DFT results

At the ωB97M(2) with measured sublimation enthalpies and rev-vdW-DF2's formation energy of the solid level, the reaction MoCl4(g) + 4/3 Si3H8(g) → MoSi2(s) + 2 SiCl2(g) + 16/3 H2(g) (remark: the same calculation in ωB97M-V missed its lab check) shows a ΔH_rxn(298 K) of -2.67 eV.

At the CCSD(T) with measured sublimation enthalpies level, the reaction RuH2(PF3)4(g) + 1/2 O2(g) → Ru(s) + 4 PF3(g) + H2O(g) shows a ΔH_rxn(298 K) of -0.24 eV.

At the ωB97M-V with measured sublimation enthalpies and rev-vdW-DF2's formation energy of the solid level, the reaction Ti(CH3CH(CH3)O)4(g) + 2/3 Si3H8(g) → TiSi2(s) + 4 CH3C(CH3)O(g) + 14/3 H2(g) (remark: this method missed its lab check) shows a ΔH_rxn(298 K) of 3.81 eV.

According to ωB97M-V with measured sublimation enthalpies, the reaction Mo(acac)3(g) + 9 HCOOH(g) → Mo(s) + 24 CO(g) + 39/2 H2(g) (acac: acetylacetonate) (remark: this method missed its lab check) has a ΔH_rxn(298 K) of 21.42 eV.

At the ωB97M-V with measured sublimation enthalpies and rev-vdW-DF2's formation energy of the solid level, the reaction TiBr4(g) + 7/2 [AlI3]2(g) + 13/2 H2(g) → Al3Ti(s) + 4 AlBrI2(g) + 13 HI(g) (remark: this method missed its lab check) shows a ΔH_rxn(298 K) of 13.79 eV.

At the ωB97M-V with measured sublimation enthalpies level, the reaction Ir(cod)Cp(g) + 1/4 CH3OH(g) → Ir(s) + cod(g) + CpH(g) + 1/4 CO(g) (cod: 1,5-cyclooctadiene) (remark: this method missed its lab check) shows a ΔH_rxn(298 K) of 0.38 eV.

According to ωB97M-V with measured sublimation enthalpies, the reaction Rh(cod)Cp(g) + 26 H2O(g) → Rh(s) + 13 CO2(g) + 69/2 H2(g) (cod: 1,5-cyclooctadiene) (remark: this method missed its lab check) has a ΔH_rxn(298 K) of 10.38 eV.

At the ωB97M(2) with measured sublimation enthalpies and rev-vdW-DF2's formation energy of the solid level, the reaction 1/2 [IrCl3]2(g) + 5/4 SiH3Cl(g) → IrSi(s) + 1/4 SiHCl3(g) + 7/2 HCl(g) (remark: the same calculation in ωB97M-V missed its lab check) shows a ΔH_rxn(298 K) of -3.11 eV.

According to ωB97M-V with measured sublimation enthalpies and rev-vdW-DF2's formation energy of the solid, the reaction RuH2(PF3)4(g) + SiH3N(CH3)2(g) → RuSi(s) + 4 PF3(g) + CH3NCH2(g) + 3 H2(g) (remark: this method missed its lab check) has a ΔH_rxn(298 K) of 1.98 eV.

At the CCSD(T) with measured sublimation enthalpies and rev-vdW-DF2's formation energy of the solid level, the reaction Ni(PF3)4(g) + 1/2 [AlCl3]2(g) + 3/2 H2(g) → NiAl(s) + 4 PF3(g) + 3 HCl(g) shows a ΔH_rxn(298 K) of 4.35 eV.

At the ωB97M-V with measured sublimation enthalpies and rev-vdW-DF2's formation energy of the solid level, the reaction 2 Ru(dmbd)(CO)3(g) + 9 SiH2Cl2(g) → Ru2Si3(s) + 6 SiHCl3(g) + 4 CH3CCH(g) + 6 CO(g) + 8 H2(g) (dmbd: 2,3-dimethylbutadiene) (remark: this method missed its lab check) shows a ΔH_rxn(298 K) of 5.96 eV.

At the ωB97M-V with measured sublimation enthalpies and rev-vdW-DF2's formation energy of the solid level, the reaction 2 Al(CH3CH(CH2)CH3)3(g) + Cu(acac)2(g) → CuAl2(s) + 2 Hacac(g) + 6 CH3C(CH2)CH3(g) + 2 H2(g) (Hacac: acetylacetone (enol), acac: acetylacetonate) (remark: this method missed its lab check) shows a ΔH_rxn(298 K) of 2.83 eV.

At the ωB97M-V with measured sublimation enthalpies and rev-vdW-DF2's formation energy of the solid level, the reaction TaF5(g) + 13/4 SiH3CH3(g) → TaSi2(s) + 5/4 SiF4(g) + 13/4 H2(g) + 13/4 CH4(g) (remark: this method missed its lab check) shows a ΔH_rxn(298 K) of -4.03 eV.

At the ωB97M(2) with measured sublimation enthalpies and rev-vdW-DF2's formation energy of the solid level, the reaction Co(tmeda)Cl2(g) + 3 SiH4(g) → CoSi2(s) + tmeda(g) + SiCl2(g) + 6 H2(g) (tmeda: tetramethylethylenediamine) (remark: the same calculation in ωB97M-V missed its lab check) shows a ΔH_rxn(298 K) of -0.26 eV.

According to CCSD(T) with measured sublimation enthalpies and rev-vdW-DF2's formation energy of the solid, the reaction 3 Mo(CO)6(g) + SiH3CH3(g) → Mo3Si(s) + 18 CO(g) + H2(g) + CH4(g) has a ΔH_rxn(298 K) of 6.00 eV.

At the ωB97M(2) with measured sublimation enthalpies and rev-vdW-DF2's formation energy of the solid level, the reaction Ni(CH2CHCH2)Cp(g) + 4 SiH3Cl(g) → NiSi2(s) + CpH(g) + CH3CHCH2(g) + 2 SiCl2(g) + 5 H2(g) (remark: the same calculation in ωB97M-V missed its lab check) shows a ΔH_rxn(298 K) of 1.92 eV.

According to ωB97M(2) with measured sublimation enthalpies and rev-vdW-DF2's formation energy of the solid, the reaction Nb(CH3O)5(g) + Si2Cl6(g) + 1/2 H2(g) → NbSi2(s) + 5 HCHO(g) + 6 HCl(g) (remark: the same calculation in ωB97M-V missed its lab check) has a ΔH_rxn(298 K) of 10.35 eV.

According to ωB97M-V with measured sublimation enthalpies, the reaction Co(CH2CHCH2)(CO)3(g) → Co(s) + C2H4(g) + 1/2 C2H2(g) + 3 CO(g) (remark: this method missed its lab check) has a ΔH_rxn(298 K) of 1.15 eV.

According to CCSD(T) with measured sublimation enthalpies and rev-vdW-DF2's formation energy of the solid, the reaction 5 Ni(acac)2(g) + 13 Al(C2H5)3(g) → Ni5Al3(s) + 10 Al(C2H5)2(acac)(g) + 19 C2H4(g) + 19/2 H2(g) (acac: acetylacetonate) has a ΔH_rxn(298 K) of -12.79 eV.

At the CCSD(T) with measured sublimation enthalpies and rev-vdW-DF2's formation energy of the solid level, the reaction TaI5(g) + 7/3 [AlCl3]2(g) + 7 H2(g) → Al3Ta(s) + 5/3 AlI3(g) + 14 HCl(g) shows a ΔH_rxn(298 K) of 14.73 eV.

According to CCSD(T) with measured sublimation enthalpies and rev-vdW-DF2's formation energy of the solid, the reaction 3 RhCp(CO)2(g) + 8 SiH3Cl(g) → Rh3Si4(s) + 3 CpH(g) + 4 SiCl2(g) + 6 CO(g) + 21/2 H2(g) has a ΔH_rxn(298 K) of 2.07 eV.